Computed values

| Crystal | System | Functional | Remark | Removal energy (at the easiest site found, with any ligands taken from the surface) [eV] |
|---|---|---|---|---|
| hydroxylated m-ZrO$_{2}$(001) (7.5 bridging OH/nm²) after adsorption of 7.5 HF/nm² | removal of one surface atom as H2O(g), 1.07 nm² cell | rev-vdW-DF2//r2SCAN+rVV10 | not checked against measurements; a rebuilt layer, which a real surface needn't reach; an upper bound | 0.92 |